Computed values

- amorphous SiO$_{2}$ after drying, with 1.4 free OH/nm² and exposed, strained Si centers, C atom (in C3H7Cl2Si; bonded to 2 H, C and Si) of reacted Si(nPr)Cl3 (split into C3H7Cl2Si (on O) and Cl (on Si)), coverage 0.69 per nm²: r²SCAN+rVV10 (remark: one small patch, and a learned potential made the glass; the surface is metastable, as it has a lower form; other products may be lower) length of the C–H bond 1.10 angstrom, interatomic distance between bonded C atoms 1.53 angstrom, length of the C–Si bond 1.84 angstrom, height along the surface normal, measured from the adsorbate-free slab's topmost heavy atom 1.8 angstrom
- bare Ru(0001), C atom (in C6H14N; bonded to H, N and 2 C; one of 2 alike) of the adsorbed product of the step SiH3(NiPr2) → SiH3* + NiPr2*, coverage 0.99 per nm²: r²SCAN+rVV10 (remark: the product may have lower forms) length of the C–H bond 1.12 angstrom, length of the C–N bond 1.47 angstrom, interatomic distance between bonded C atoms 1.53 angstrom, height along the surface normal, measured from the adsorbate-free slab's topmost heavy atom 2.8 angstrom
- hydroxylated monoclinic HfO2(-111), with 2.3 terminal OH and 2.3 bridging OH per nm², C atom (bonded to 2 H, N and C; one of 3 alike) of intact adsorbed NEt3, coverage 0.76 per nm²: r²SCAN+rVV10 length of the C–H bond 1.09 angstrom, length of the C–N bond 1.50 angstrom, interatomic distance between bonded C atoms 1.52 angstrom, height along the surface normal, measured from the adsorbate-free slab's topmost heavy atom 1.6 angstrom
- Si(100)-p(2×2) (clean, buckled dimers), C atom (bonded to H, N and C, and to Si of the surface; one of 2 alike) of intact adsorbed pyrrole, coverage 0.85 per nm²: r²SCAN+rVV10 length of the C–H bond 1.09 angstrom, length of the C–N bond 1.47 angstrom, interatomic distance between bonded C atoms 1.56 angstrom, interatomic distance of the C-Si bond (adsorbate to substrate) 2.00 angstrom, height along the surface normal, measured from the adsorbate-free slab's topmost heavy atom 1.5 angstrom